| Compound | Space group | System | Functional | Remark | Result |
|---|---|---|---|---|---|
| Sc2InGaO6 | P-3m1 | +3% uniaxial strain along [11-20], other dimensions held | DFT (PBEsol) | - | reciprocal of the direction-averaged inverse hole effective mass 0.591 m₀ |
| GeN8Si5 | Pm | -1.5% equibiaxial strain in (001) | GFN1-xTB (tight binding) | - | reciprocal of the direction-averaged inverse hole effective mass 1.901 m₀; energy relative to the unstrained structure 5.310 meV per atom; average in-plane normal stress (+ tensile, − compressive) -4.958 GPa |
| BaO6SrTi2 | P4/mmm | - | DFT (PBEsol) | doubtful | reciprocal of the direction-averaged inverse hole effective mass 1.150 m₀ |
| Ba2CaHf3O9 | Amm2 | [100] axis strained uniaxially by +1.2% | DFT (PBE) | doubtful | reciprocal of the direction-averaged inverse hole effective mass 1.317 m₀ |